## ordered GaP<sub>0.25</sub>As<sub>0.5</sub>Sb<sub>0.25</sub> [Pm]
PET-MAD-S 1.6 (machine-learned potential) results
lowest Γ-point phonon frequency excluding acoustic modes (imaginary reported as negative): 64.91 cm-1